DFT results

When a (112̄0) slab of Ni₂Ag₂In₅Bi (P3m1, no. 156) (slab thickness = 9.0 Å) is calculated with LDA, the density of states within about 0.2 eV of the Fermi energy is 0.466 states/eV per atom.
We ran vdW-DF3-opt1 on L12 TiIr3 (Pm-3m) and found that its density of states within about 0.2 eV of the Fermi energy is 0.705 states/eV per atom and its average Fermi velocity is 4.817 10⁵ m/s.
We ran HSE on a Zr dopant on a Ti site in Ti₂VAu (P4₂/mmc, no. 131) (substitution level 1/16) (remark: doubtful: it includes the strain energy of another functional's geometry) and found that its substitution energy is 0.47 eV.
We ran rev-vdW-DF2 on Ga4TeSe2S (Pm) and found that its V/N is 25.8 Å^3/atom.
We ran r²SCAN on the (110) surface of ZrRuFeSn (F-43m) (8.9 Å film) and found that its density of states within about 0.2 eV of the Fermi energy is 0.625 states/eV per atom, its spin polarization near the Fermi level is -3.08 % and its max. atomic spin moment ms is 2.725 Bohr magnetons.
We ran SevenNet-0 (machine-learned potential) on ordered CdSe₀.₅Te₀.₅ (Pmn2₁, no. 31) and found that its E_form is -0.55 eV per atom.
We ran r²SCAN on a (1 0 0) slab of TiZnBi (I4/mmm, no. 139) (slab thickness = 12.5 Å) and found that its avg. NN distance rNN is 2.812 Å, its vertical distance between the film's topmost and bottommost nuclei is 10.89 Å and its minimum distance between any two atoms is 2.690 Å.
We ran GGA-PBEsol on CaMnNiP₂ (I4̄m2, no. 119) (remark: without LO-TO splitting) and found that its ω_max(Γ) is 398 cm⁻¹.
We ran BEEF-vdW on the (100) surface of BaCoAuP (P4/nmm) (7.6 Å film) and found that its electron work function is 3.48 eV.
We ran GGA-PBEsol on a neutral vacant Pd site (site 2 of 3) in Pd₅CuSn₂ (Pbam, no. 55) (supercell size: 32 atoms, reference: pure elements) and found that its formation energy E_f is 1.34 eV.
When neutral interstitial Cu in americium(III) oxybromide (AmOBr) (P4/nmm, no. 129) (simulation box of 24 atoms) is calculated with GGA-PBEsol, the largest displacement of a host atom is 0.106 Å.
We ran HISS on a (111) film of WMo (about 7 Å thick, with Ru for the outermost W) and found that its electron work function is 4.61 eV.
We ran HSE on CaAg₂GeSi (I4mm, no. 107) and found that its density of states within about 0.4 eV of the Fermi energy is 0.264 states/eV per atom.
When a (0001) slab of Zr₃N₂ (R3̄c, no. 167) (slab thickness = 5.2 Å) is calculated with PET-MAD-S 1.6 (machine-learned potential), the surface energy γ is 2.58 J/m².
When a neutral vacant O site (site 2 of 2) in La₂IrRhP₂O₂ (P4̄m2, no. 115) (simulation box of 32 atoms) is calculated with HSE12s, the density of states within about 0.4 eV of the Fermi energy is 0.349 states/eV per atom.
We ran r²SCAN on Ti₄Co₃IrAs₄ (P4̄3m, no. 215) and found that its polycrystalline transverse sound velocity is 3.367 km/s and its Debye temperature (elastic) is 452.0 K.
When a two-dimensional (2D) nanosheet of WSnS₄ (Cm, no. 8) (3-layer) is calculated with rVV10, the cleavage energy is 0.42 J/m².
When hafnium tritelluride (HfTe₃) (P2₁/m, no. 11) is calculated with r²SCAN+D3(BJ), the density of states within about 0.4 eV of the Fermi energy is 0.298 states/eV per atom.
We ran r²SCAN on a Cd dopant on a Zr site in cubic zirconium(IV) carbide (substitution level 1/16) and found that its length of lattice vector a is 4.720 Å, its average nearest-neighbor distance at the 6-coordinate dopant site is 2.460 Å and its relative variation of the volume per atom is 0.558 %.
When a (1 1 0) slab of Au₈Ge (I4/mmm, no. 139) (slab thickness = 12.3 Å) is calculated with r²SCAN, the surface energy γ is 0.98 J/m².
We ran BEEF-vdW on a (1 0 0) slab of φ-AgIn₂ (slab thickness = 6.8 Å) (remark: doubtful) and found that its density of states within about 0.2 eV of the Fermi energy is 0.428 states/eV per atom.
We ran GGA-PBEsol on V4AuAsN2 (P-6m2) and found that its V/N is 11.7 Å^3/atom.
We ran r²SCAN on TiWGe₂Si₂ (F222, no. 22) and found that its V/N is 14.6 Å^3/atom.
When BaAu₂GaAl (P4/nmm, no. 129) is calculated with MACE-MPA-0 (machine-learned potential), the E_form is -0.59 eV per atom.
We ran LDA on a (112̄0) slab of CaAuAs (P6₃mc, no. 186) (slab thickness = 8.8 Å) and found that its ionization potential (IP) is 4.44 eV.
We ran GGA-PBEsol on RaWF₆ (R3̄m, no. 166) (remark: doubtful: it relaxed to a cell whose proportions differ from the given one's by over 8%) and found that its calculated electronic band gap is 0.00 eV.
We ran HSE on a neutral Te-on-Ge antisite (site 1 of 5) in ordered Sn₀.₁₂₅Ge₀.₈₇₅Te (Pm, no. 6) (simulation box of 32 atoms) and found that its calculated energy of the lowest unoccupied state relative to the highest occupied state is 0.000 eV.
We ran GGA-PBEsol on a (112̄0) slab of Ti₂GaC (R3̄m, no. 166) (slab thickness = 6.1 Å) and found that its density of states within about 0.2 eV of the Fermi energy is 0.840 states/eV per atom.
When a Hf dopant on a Sc site in ScTaCr₄ (F4̄3m, no. 216) (substitution level 1/4) is calculated with vdW-DF2 (remark: doubtful: it includes the strain energy of another functional's geometry), the substitution energy is -0.42 eV.
When a Cd dopant on a Ge site in magnesium orthogermanate (Mg₂GeO₄) (Fd3̄m, no. 227) (substitution level 1/8) is calculated with optPBE-vdW, the total spin moment per cell is 1.999 Bohr magnetons and the max. atomic spin moment ms is 0.246 Bohr magnetons.
We ran r²SCAN on a neutral vacant Au site (4-fold site) in Sr₂Au₃CuGa₄ (C222, no. 21) (simulation box of 30 atoms) and found that its density of states within about 0.4 eV of the Fermi energy is 0.425 states/eV per atom.
When an In dopant on an Al site in Au₇Al₃ (P6₃mc, no. 186) (substitution level 1/12) is calculated with SevenNet-0 (machine-learned potential), the substitution energy is 0.39 eV.